Computed values

- cubic cadmium sulfide (F-43m), +2.25% shear strain between [001] and [110]: r2SCAN meta-GGA ⟨d$_{NN}$⟩ 2.543 Å, distance from cadmium to the closest atom in its first coordination shell 2.543 Å, maximum distance from Cd to its first-shell neighbors 2.549 Å
- ZnCdSeTe (R3m), on the lattice of HgZnSeTe: DFT (PBEsol) ⟨d$_{NN}$⟩ 2.592 Å, average distance from the Cd site to its 4 nearest neighbors 2.715 Å
- Li2Mg2TlGaO6 (C2), +1.5% biaxial strain in the (001) plane, other dimensions held: r2SCAN meta-GGA ⟨d$_{NN}$⟩ 2.070 Å, distance from lithium to the closest atom in its first coordination shell 2.095 Å, maximum distance from Li to its first-shell neighbors 2.385 Å
- GaN (R3m), +1.6% biaxial strain in the (0001) plane, other dimensions held: r2SCAN meta-GGA ⟨d$_{NN}$⟩ 1.961 Å, distance from gallium to the closest atom in its first coordination shell 1.960 Å, maximum distance from Ga to its first-shell neighbors 1.972 Å
- dimagnesium carbide (Fm-3m), +3% biaxial strain in the (001) plane, other dimensions held: r2SCAN meta-GGA ⟨d$_{NN}$⟩ 2.395 Å, distance from carbon to the closest atom in its first coordination shell 2.395 Å, maximum distance from C to its first-shell neighbors 2.395 Å
- Ba2CdTe2F2 (P-4m2), on the lattice of Ba2ZnTe2F2: HSE06 hybrid DFT ⟨d$_{NN}$⟩ 2.710 Å, average distance from the Cd site to its 4 nearest neighbors 2.811 Å
- Hf2TiGeC4 (P3m1), on the lattice of Hf2TiSiC4: r2SCAN meta-GGA ⟨d$_{NN}$⟩ 2.041 Å, average distance from the Ge site to its 4 nearest neighbors 2.048 Å
- PbSn$_{2}$Ca$_{3}$Te$_{6}$ (C2/m), +1% biaxial strain in the (001) plane, other dimensions held: HSE06 hybrid DFT ⟨d$_{NN}$⟩ 3.193 Å, distance from tellurium to the closest atom in its first coordination shell 3.164 Å, maximum distance from Te to its first-shell neighbors 3.274 Å